Computed values

r2SCAN+rVV10 predicts that the reaction Zr(NMe2)4 → C8H23N4Zr* + H* (by C-H scission; Zr(NMe2)4 = tetrakis(dimethylamido)zirconium) at a full inhibitor layer of bis(dimethylamino)dimethylsilane (bound by SiMe2(NMe2)2 → SiC4H12N* + C2H6N*; 1.3 per nm²) on W (110), bare (cell footprint 1.48 nm²) has a Bader atomic charge of the W atom taking part in the reaction, at the transition state of 0.26 e, a Bader atomic charge of the C atom taking part in the reaction, at the transition state of 0.27 e and a Bader atomic charge of the H atom taking part in the reaction, at the transition state of -0.19 e.